formula & space group & case & method & remark & result \\
\hline
reaction HfH(cyclo[CCHCHCHCH])* → HfH* + cyclo[CCHCHCHCH]* on Hf/N-terminated HfN(100) & - & - & rev-vdW-DF2 & this method missed its lab check; DFT didn't follow the whole path & activation barrier from the adsorbed reactant 2.23 eV \\
Ru & Fm-3m & uniaxial strain ε$_{zz}$, z ⊥ (100), ε$_{xx}$ = ε$_{yy}$ = ε$_{xy}$ = 0 & r²SCAN & run without spin, though a magnetic state lies lower at the highest stress; past the first instability in r2SCAN & strain energy (at 9% tensile strain) 143.4 meV/atom; strain energy (at 12% tensile strain) 241.9 meV/atom; strain energy (at 15% tensile strain) 357.6 meV/atom; strain energy (at 18% tensile strain) 486.2 meV/atom; strain energy (at 21% tensile strain) 623.8 meV/atom; strain energy (at 24% tensile strain) 766.2 meV/atom \\